compound & symmetry & system & theory & remark & principal component of A(¹⁷O) with the smallest absolute value [MHz] & oxygen-17 hyperfine interaction tensor eigenvalue with the middle absolute value [MHz] & ¹⁷O A-tensor eigenvalue of largest magnitude [MHz] & core spin-polarisation contribution to A$_{iso}$(¹⁷O) [MHz] \\
\hline
monoclinic HfO2 & P21/c & vanadium (V, which isn't a vacancy) on Hf's site, charge 0, spin 1/2, about C1 symmetry, nucleus: O with 1 V at 1.95 Å and 2 Hf at 2.05 to 2.06 Å, 1.95 Å from the atom with the most spin & HSE06 & - & -3.65 & 4.63 & 8.76 & -1.21 \\
HfZrO$_{4}$ & Pc, monoclinic & Ta on the Hf site ($\mathrm{Ta_{Hf}}$), polar orthorhombic phase, Hf and Zr in alternate (001) planes, charge -2, spin 1/2, about C1 symmetry, nucleus: O with 1 Ta at 2.14 Å, 2 Zr at 2.19 to 2.23 Å and 1 Hf at 2.24 Å, 2.14 Å from the atom with the most spin & HSE06 & this charge is never the stable one & 3.66 & 4.77 & -4.98 & 1.02 \\
HfSiO$_{4}$ & I4$_{1}$/amd, tetragonal & B-Si pair ($\mathrm{B_{Si}}$–$\mathrm{Si_{Hf}}$), charge 0, spin 1/2, about C1 symmetry, nucleus: O with 2 Si at 1.67 to 1.86 Å and 1 Hf at 2.24 Å, 2.48 Å from the atom with the most spin & HSE06 & a lower, rearranged state exists & -5.91 & -6.00 & -26.1 & 5.14 \\
bixbyite In$_{2}$O$_{3}$ & Ia$\bar{3}$, cubic & Ag on the In site ($\mathrm{Ag_{In}}$), charge +1, spin 1/2, on the In site with 6 O at a mean 2.18 Å, about Ci symmetry, nucleus: O with 3 In at 2.14 to 2.20 Å and 1 Ag at 2.24 Å, 2.24 Å from the atom with the most spin, mean of 2 alike & HSE06 & - & -14.8 & -15.0 & -140 & 36.4 \\
α-Al2O3 & R-3c & Y on Al's site next to interstitial O, charge -1, spin 1/2, about C1 symmetry, nucleus: O with 4 Al at 1.85 to 1.98 Å, 2.23 Å from the atom with the most spin & HSE06 & this charge is never the stable one & -16.1 & -16.2 & -34.4 & 4.48 \\
baddeleyite (ZrO$_{2}$) & - & Sc-vacancy pair ($\mathrm{Sc_{Zr}}$–$\mathrm{V_{O}}$), charge 0, spin 1/2, on the O site with 3 Zr at a mean 2.09 Å, about C1 symmetry, nucleus: O with 4 Zr at 2.11 to 2.28 Å, 4.97 Å from the atom with the most spin & HSE06 & - & -5.04 & -5.16 & -8.71 & 0.66 \\
quartz-type GeO$_{2}$ & - & Hf-P pair ($\mathrm{Hf_{Ge}}$–$\mathrm{P_{Ge}}$), charge 0, spin 1/2, about C1 symmetry, nucleus: O with 1 P at 1.53 Å and 1 Hf at 2.23 Å, 2.63 Å from the atom with the most spin & HSE06 & this charge is never the stable one & -109 & -109 & -140 & 6.49 \\
MgO & - & Hf on the Mg site ($\mathrm{Hf_{Mg}}$), charge 0, spin 1, about C2h symmetry, nucleus: O with 5 Mg at 2.04 to 2.13 Å and 1 Hf at 2.19 Å, 2.19 Å from the atom with the most spin, mean of 2 alike & HSE06 & - & -5.02 & -5.29 & -15.3 & 1.69 \\
rutile SnO2 & P42/mnm & Ga on Sn's site next to N on O's site, charge -1, spin 1/2, about C2v symmetry, nucleus: O with 3 Sn at 2.06 to 2.08 Å, 2.97 Å from the atom with the most spin, mean of 4 alike & HSE06 & - & -0.23 & -0.48 & -6.55 & 1.31 \\
ZnO & - & Pd on the Zn site ($\mathrm{Pd_{Zn}}$), charge 0, spin 1, about Cs symmetry, nucleus: O with 3 Zn at 1.93 to 1.97 Å and 1 Pd at 2.13 Å, 2.13 Å from the atom with the most spin, mean of 2 alike & HSE06 & - & -3.10 & -7.97 & -25.1 & 6.90 \\
α-quartz SiO2 & P3221 & Al on Si's site next to S on O's site, charge +2, spin 1/2, about C1 symmetry, nucleus: O with 2 Si at 1.62 to 1.63 Å, 2.85 Å from the atom with the most spin & HSE06 & - & -8.50 & -8.58 & -21.4 & 3.14 \\
beta-Ga$_{2}$O$_{3}$ & - & Fe-S pair ($\mathrm{Fe_{Ga}}$–$\mathrm{S_{O}}$), charge 0, spin 5/2, on the O site with 3 Ga at a mean 1.91 Å and the Ga site with 6 O at a mean 2.00 Å, about C1 symmetry, nucleus: O with 3 Ga at 1.86 to 2.10 Å and 1 Fe at 2.01 Å, 2.01 Å from the atom with the most spin & HSE06 & - & -6.42 & -6.79 & -14.5 & 2.47 \\